Computed values

DFT (r2SCAN) run on C2 O6 Sr1 Zn1 [R-3, rhombohedral] finished: formation energy from the elements = -2.00 eV/atom
DFT (r2SCAN) run on Ga1 Ni9 Ti2 [P4/mmm, tetragonal] finished: formation energy from the elements = -0.41 eV/atom